We ran transition-state theory on r2SCAN+rVV10 on a single Ag adatom on 3% biaxially tensile-strained Au(111) (remark: not checked against measurements) and found that its rate per path of hopping in the easiest direction (25 °C) is 4e+10 s⁻¹ and its rate per path of hopping in the easiest direction (100 °C) is 8.7e+10 s⁻¹. We ran transition-state theory on RPBE with r2SCAN+rVV10's prefactor on Mn_1 on Rh(100) (remark: the same calculation in r2SCAN+rVV10 missed its lab check on barriers) and found that its rate per path of hopping in the easiest direction (25 °C) is 330 s⁻¹, its rate per path of hopping in the easiest direction (100 °C) is 34000 s⁻¹, its rate per path of hopping in the easiest direction (250 °C) is 6.7e+06 s⁻¹ and its rate per path of hopping in the easiest direction (400 °C) is 1.2e+08 s⁻¹. When Cr_1 on Pt(111) is calculated with transition-state theory on r2SCAN+rVV10 (remark: this method missed its lab check on barriers; only a scale, as the barrier is under 3 kT), the rate per path of hopping in the easiest direction (400 °C) is 2e+11 s⁻¹.